DFT results

With GGA-PBEsol, we obtain for interstitial N at the coincidence interface of NiAl(110) with bcc Ta(110) (0.70 nm² of interface per solute atom, supercell with 2:3 surface cells, rotation angle 0°, in-plane strains in Ta of 0.1% and 0.1%) (remark: not checked against measurements; an idealized interface, with no sites tried inside the Ta) an energy of the solute at its most stable segregation site minus that at an interstitial site in bulk NiAl of -3.99 eV.
Calculations on N_i at the Σ3 (112)[1-10] STGB in CsCl-type NiAl (solute concentration at the boundary of 1 atom/0.80 nm²) with r²SCAN (remark: not checked against measurements) yield an energy of the solute at its most stable segregation site minus that at an interstitial site in bulk NiAl of -0.69 eV.